{"compound": "KLaRu2O6", "space_group": "Amm2", "system": "+3% biaxial strain in the (001) plane", "method": "MACE-MPA-0+D3(BJ) (machine-learned potential)", "lowest ω_opt(Γ) (< 0 if imaginary) [cm⁻¹]": 88.22}